First-principles data

[ωB97X-D3(BJ)] reactant complex for gas-phase abstraction from WCl₆ by SiCl₃ to give WCl₅ and SiCl₄, calculated as a doublet: entropy with respect to the infinitely separated reactants (298 K, 1 bar) = -130.0 J/(mol K), net charge of the first reactant fragment from Hirshfeld population analysis = 0.01 e, integrated spin density on the atoms of reactant 1 = 0.00
[ωB97X-D3(BJ)] encounter complex of SiH₂Cl₂ and SiH₂ preceding the gas-phase insertion that yields SiH₂ClSiH₂Cl, multiplicity = 1: entropy with respect to the infinitely separated reactants (298 K, 1 bar) = -157.8 J/(mol K), H-Si distance (shortest additional bond between the two reactants) = 1.55 Å, H-Si Mayer bond order (shortest additional bond between the two reactants) = 0.67, H-Si distance (longest additional bond between the two reactants) = 1.94 Å, H-Si Mayer bond order (longest additional bond between the two reactants) = 0.24, net charge of the first reactant fragment from Hirshfeld population analysis = -0.07 e
[ωB97X-D3(BJ)] product complex of the gas-phase protolysis InCp + HCOOH → In(HCOO) + CpH, multiplicity = 1: entropy with respect to the infinitely separated reactants (298 K, 1 bar) = -124.8 J/(mol K), net charge of the first reactant fragment from Hirshfeld population analysis = 0.39 e
[ωB97X-D3(BJ)] the product complex of the gas-phase ligand exchange MoO2Cl2 + Al(C2H5)3 → MoO2(C2H5)Cl + Al(C2H5)2Cl, singlet: entropy with respect to the infinitely separated reactants (298 K, 1 bar) = -195.4 J/(mol K), bond length d_O–Al of the additional bond between the two reacting species = 1.89 Å, bond order (Mayer) of the additional O···Al bonding interaction between the reactants = 0.58, net charge of the first reactant fragment from Hirshfeld population analysis = -0.06 e
[ωB97X-D3(BJ)] the product complex of the gas-phase abstraction MoF6 + SiH3 → MoF5 + SiH3F, doublet: entropy with respect to the infinitely separated reactants (298 K, 1 bar) = -115.6 J/(mol K), net charge of the first reactant fragment from Hirshfeld population analysis = -0.28 e, integrated spin density on the atoms of reactant 1 = 1.00
[ωB97X-D3(BJ)] reactant complex for gas-phase abstraction from Ga(CH₃)₃ by CH₃ to give Ga(CH₂)(CH₃)₂ and CH₄, calculated as a doublet: entropy with respect to the infinitely separated reactants (298 K, 1 bar) = -123.8 J/(mol K), bond length d_Ga–C of the additional bond between the two reacting species = 2.56 Å, bond order (Mayer) of the additional Ga···C bonding interaction between the reactants = 0.28, net charge of the first reactant fragment from Hirshfeld population analysis = -0.14 e, integrated spin density on the atoms of reactant 1 = 0.16
[ωB97X-D3(BJ)] intermediate in the insertion channel leading to Al(SiH₂Cl)(CH₃)₂ in the gas-phase Al(CH₃)₂Cl + SiH₂ reaction, S = 0, new bonds formed and old bonds not yet broken: entropy with respect to the infinitely separated reactants (298 K, 1 bar) = -157.7 J/(mol K), net charge of the first reactant fragment from Hirshfeld population analysis = -0.02 e
[ωB97X-D3(BJ)] pre-reactive complex for gas-phase ligand exchange between WF₆ and AlH(CH₃)₂ to form WHF₅ and Al(CH₃)₂F, multiplicity = 1: entropy with respect to the infinitely separated reactants (298 K, 1 bar) = -134.2 J/(mol K), net charge of the first reactant fragment from Hirshfeld population analysis = 0.20 e
[ωB97X-D3(BJ)] the product complex of the gas-phase protolysis Ni(CH2CHCH2)Cp + CH3OH → Ni(CH2CHCH2)(CH3O) + CpH, singlet: entropy with respect to the infinitely separated reactants (298 K, 1 bar) = -159.7 J/(mol K), net charge of the first reactant fragment from Hirshfeld population analysis = 0.27 e
[ωB97X-D3(BJ)] the reactant complex of the gas-phase abstraction TiBr4 + H → TiBr3 + HBr, doublet: entropy with respect to the infinitely separated reactants (298 K, 1 bar) = -55.6 J/(mol K), net charge of the first reactant fragment from Hirshfeld population analysis = -0.02 e, integrated spin density on the atoms of reactant 1 = 0.04
[ωB97X-D3(BJ)] reactant complex of the gas-phase ligand exchange Rh(C2H4)2(acac) + Al(CH3)3 → Rh(C2H4)2(CH3) + Al(acac)(CH3)2, singlet; acac: acetylacetonate: entropy with respect to the infinitely separated reactants (298 K, 1 bar) = -171.6 J/(mol K), net charge of the first reactant fragment from Hirshfeld population analysis = 0.33 e
[ωB97X-D3(BJ)] encounter complex of Si₂H₆ and SiH₂ preceding the gas-phase insertion that yields Si₃H₈, multiplicity = 1: entropy with respect to the infinitely separated reactants (298 K, 1 bar) = -129.5 J/(mol K), net charge of the first reactant fragment from Hirshfeld population analysis = 0.10 e
[ωB97X-D3(BJ)] initial complex formed between Co(CO)₃ and SiH₂Cl₂ in the gas phase before the oxidative-addition step that yields Co(SiH₂Cl)Cl(CO)₃, calculated as a doublet: entropy with respect to the infinitely separated reactants (298 K, 1 bar) = -160.3 J/(mol K), bond length d_Co–H of the additional bond between the two reacting species = 1.53 Å, bond order (Mayer) of the additional Co···H bonding interaction between the reactants = 0.53, net charge of the first reactant fragment from Hirshfeld population analysis = 0.17 e, integrated spin density on the atoms of reactant 1 = 1.02
[ωB97X-D3(BJ)] MoO₂Cl₂···H₂O reactant complex on the gas-phase addition pathway to MoO(OH)₂Cl₂, multiplicity = 1: entropy with respect to the infinitely separated reactants (298 K, 1 bar) = -133.5 J/(mol K), net charge of the first reactant fragment from Hirshfeld population analysis = -0.14 e
[ωB97X-D3(BJ)] reactant complex of the gas-phase reaction Mo(MeCp)(CO)(NO) + Si(OH)2(OSiH3)2 → MoH(OSi(OH)(OSiH3)2)(MeCp)(CO)(NO), singlet; second reactant: a molecular model of a geminal silanol; surface modeled: silica: entropy with respect to the infinitely separated reactants (298 K, 1 bar) = -226.3 J/(mol K), bond length d_Mo–Si of the additional bond between the two reacting species = 2.54 Å, bond order (Mayer) of the additional Mo···Si bonding interaction between the reactants = 0.76, bond length d_Mo–H of the additional bond between the two reacting species = 1.70 Å, bond order (Mayer) of the additional Mo···H bonding interaction between the reactants = 0.55, bond length d_C–Si of the additional bond between the two reacting species = 2.69 Å
[ωB97X-D3(BJ)] product complex of the gas-phase abstraction Pt(CH3)2(cod) + OH → Pt(CH2)(CH3)(cod) + H2O, doublet; cod: 1,5-cyclooctadiene: entropy with respect to the infinitely separated reactants (298 K, 1 bar) = -107.7 J/(mol K), net charge of the first reactant fragment from Hirshfeld population analysis = 0.17 e, integrated spin density on the atoms of reactant 1 = 0.98